a-InGaZnO4 model prepared by cooling at 270 K/ps, Ga atom (bonded to 4 O at 1.82 to 1.89 Å) (the higher in coupling of 2 such), defect-free, quenched sample 8 by r²SCAN with semicore states (remark: such values missed their lab check; a learned potential made the glass) => ⁷¹Ga quadrupolar coupling constant C_Q 21.9 MHz